Computed values

r2SCAN+rVV10 run on cubic actinium arsenide (AcAs) (Fm-3m) finished: volume = 33.0 Å³/atom
r2SCAN+rVV10 run on monoclinic zinc beryllium indium telluride (Zn2BeIn4Te9) (C2), (20-1) surface finished: surface energy = 0.46 J/m2
r²SCAN run on monoclinic ordered FeGa1.5Al2.5 (C2) finished: density = 4.68 g/cm³, energy above competing phases = 104 meV/atom, cohesive energy = 3.64 eV/atom, states at Fermi level = 0.10 per eV per atom
r2SCAN+U run on monoclinic VP2O7 (P21) finished: energy of formation = -2.46 eV/atom
r2SCAN+U run on monoclinic copper nickel tungsten oxide (Cu2NiWO5) (P21/m) finished: largest atomic moment = 1.70 μB, magnetisation = 0.00 T, lead of parallel spins over the best other order = -5 meV per magnetic atom
r²SCAN run on rhombohedral Fe-Co-Sn compound Fe7Co8Sn (R-3m) finished: volume = 11.9 Å³/atom
r²SCAN run on cubic thallium nickel oxide (Tl2Ni2O7) (Fd-3m), (211) surface, no spin finished: surface energy = 1.27 J/m2
r²SCAN run on tetragonal Mn-Ni-Be-Ga compound MnNi4Be2Ga (P4/nmm) finished: calculated band gap = 0.00 eV
r²SCAN run on cubic palladium hydride (Pd4H3) (Pm-3m) finished: calculated band gap = 0.00 eV
diffusion Monte Carlo on cohesion (with LDA's fixed nodes, against r2SCAN) run on ScClF6 (Cmcm) finished: correction by diffusion Monte Carlo to the cohesive energy = -0.10 eV per atom
GGA-PBEsol run on orthorhombic nickel palladium telluride (Ni2Pd6Te) (Cmmm) finished: density = 10.74 g/cm³, energy above competing phases = 87 meV/atom, states at Fermi level = 1.34 per eV per atom
r²SCAN run on monoclinic yttrium indium oxide (YIn3O6) (P2/c) finished: net moment = 0.00 μB/atom
r²SCAN run on KTl3Co8S8 (P4/mmm) finished: largest atomic moment = 2.18 μB, magnetisation = 0.00 T, size of the spin polarisation at Fermi level = 0.00 %, lead of parallel spins over the best other order = -6 meV per magnetic atom
r2SCAN+rVV10 run on MgCu2Sb2 (P-4m2) finished: energy of formation = -0.06 eV/atom
PBEsol+DMFT at 600 K with no U on the anions and a fixed double counting run on tetragonal calcium cobalt nitride (CaCoN) (P42/mmc), double counting: fixed, bands: pbesol, kelvin: 600 finished: magnetic ions' share of the states at the poorer edge of the gap by DMFT, taken as 0 if there is no gap or a wide band sets it = 0.00 %
r²SCAN run on LaYIrO5 (P2/m) finished: energy of formation = -2.69 eV/atom